DFT results

1. Ba2CaAu (R3m, rhombohedral), neutral barium vacancy (V_{Ba}) (12-fold site), relative to the pure elements, supercell of 28 atoms: r2SCAN formation energy 0.93 eV
2. PdNiAuIn (Pmmm, orthorhombic), neutral antisite nickel on the indium sublattice (Ni_{In}), relative to the pure elements, supercell of 32 atoms: PBEsol formation energy 1.79 eV
3. ZrNb2MoN4 (P3m1, trigonal), neutral nitrogen vacancy (V_{N}) (next to 3 Mo and 3 Nb), relative to the pure elements, supercell of 32 atoms: HSE06 (remark: doubtful: it includes the strain energy of another functional's geometry) formation energy 1.16 eV
4. LaIrCoO6 (P312), neutral O vacancy, 27-atom cell, from the pure elements: r2SCAN formation energy 3.00 eV
5. Ba2CuZnO4 (P4/mmm, tetragonal), neutral hydrogen interstitial defect (H_{i}), relative to the pure elements, supercell of 32 atoms: vdW-DF2 formation energy 0.44 eV
6. Ta3Ru (Fm-3m, cubic), neutral antisite tantalum on the ruthenium sublattice (Ta_{Ru}), ruthenium-rich, 32 atoms/cell: TM (remark: doubtful: it includes the strain energy of another functional's geometry) formation energy 0.71 eV
7. Sn2O3 (C2/m, monoclinic), neutral oxygen vacancy (V_{O}) (site 1 of 3), oxygen-rich, 30 atoms/cell: MACE-MPA-0+D3(BJ) (machine-learned potential) (remark: doubtful) formation energy 3.54 eV
8. Y2CuSe (R-3m, rhombohedral), neutral copper vacancy (V_{Cu}), relative to the pure elements, supercell of 28 atoms: HSE06 (remark: doubtful: it includes the strain energy of another functional's geometry) formation energy 0.43 eV